| formula | symmetry | system | functional | energy relative to the unstrained cell [meV/atom] | uniaxial stress, positive in tension [GPa] |
|---|---|---|---|---|---|
| tantalum niobium vanadium carbide TaNbVC₂ | R3m | +2.25% uniaxial strain along [0001] | PET-OMAD-S (machine-learned potential) | 5.802 | 6.696 |